DFT results

Si (silicon), Au–N defect pair (AuSi–NSi), charge +1, spin 1/2, about C1 symmetry, nucleus: Si with 4 Si at 2.35 to 2.36 Å, 3.76 Å from the atom with the most spin / DFT-HSE06 / net spin on the atom (in its Voronoi cell) 0.034 electrons / net s spin on the atom (in its PAW sphere) 0.002 electrons / net p spin on the atom (in its PAW sphere) 0.014 electrons / net d spin on the atom (in its PAW sphere) 0.001 electrons
4H-silicon carbide, Ti at an interstitial site (Ti_{i}), 4H polytype, charge +1, spin 3/2, about C3v symmetry, nucleus: Si with 4 C at 1.86 to 1.97 Å and 1 Ti at 2.47 Å, 2.47 Å from the atom with the most spin, mean of 3 alike / DFT-HSE06 / net spin on the atom (in its Voronoi cell) 0.071 electrons / net s spin on the atom (in its PAW sphere) -0.003 electrons / net d spin on the atom (in its PAW sphere) 0.021 electrons